First-principles data

HSE06 on r2SCAN+rVV10 geometries run on periodic (111) heterostructure of alternating SrTiO3 and SrHfO3 perovskite layers, 1 and 1 cation planes in turn, stress-free (remark: not checked against measurements) finished: energy of formation from the perovskites, 0.5 SrTiO3 + 0.5 SrHfO3 = 59.4 meV per formula unit